diffusion of hydrogen along the Σ3 (112)[1-10] symmetrical tilt grain boundary in body-centered cubic molybdenum
functional: RPBE
remark: the same calculation in r2SCAN missed its lab check
hydrogen interstitial migration energy in the [1-10] direction: 0.42 eV
hydrogen interstitial migration energy in the [11-1] direction: 0.48 eV